Computed values

RbLiReCl6 [Pmmm] | r2SCAN+rVV10 | volume: 26.8 Å³/atom